| Compound | System | Method | Remark | Peierls barrier of the domain wall per unit area [mJ/m²] | Difference in polarization between the domains on either side of the wall [μC/cm2] |
|---|---|---|---|---|---|
| 180° domain wall parallel to (101̄0) in GaP (wurtzite, P6_3mc) | IDB* in the zigzag configuration | PBEsol | not checked against measurements | 501.2 | 189.0 |